First-principles data

CuCrO2 (space group R-3m) by PBEsol+U, on the crystal relaxed again in that, with a U of 2.8 eV on Cr (remark: the highest of several in any direction) -> LO(Γ) frequency 744 cm⁻¹